Al on Zr's site next to interstitial H in monoclinic ZrO2 (P21/c) (charge -1, spin 1/2, about C1 symmetry, nucleus: Zr with 7 O at 2.03 to 2.31 Å, 3.92 Å from the atom with the most spin) was studied in HSE06 (remark: hardly checked against measurements for such a metal; this charge is never the stable one; much of the isotropic part may be the PAW potential's error; the isotropic part is numerically unsure by about 3 MHz; the orbital term is left out, and may be large; the isotropic part lacks core polarization), where its ⁹¹Zr hyperfine interaction tensor eigenvalue closest to zero equals 4.78 MHz, its A(⁹¹Zr) principal value (middle in magnitude) equals 5.77 MHz and its A(⁹¹Zr) principal value (largest in magnitude) equals 7.94 MHz.
Within HSE06, Sc on Hf's site next to Ta on Hf's site in HfZrO4 (Pc) (polar orthorhombic phase, Hf and Zr in alternate (001) planes, charge -1, spin 1/2, about C1 symmetry, nucleus: Zr with 7 O at 2.04 to 2.26 Å, 3.44 Å from the atom with the most spin) (remark: hardly checked against measurements for such a metal; the isotropic part is numerically unsure by about 3 MHz; the isotropic part lacks core polarization) is found to have a ⁹¹Zr hyperfine interaction tensor eigenvalue closest to zero of -8.10 MHz, an A(⁹¹Zr) principal value (middle in magnitude) of -8.68 MHz and an A(⁹¹Zr) principal value (largest in magnitude) of -9.78 MHz.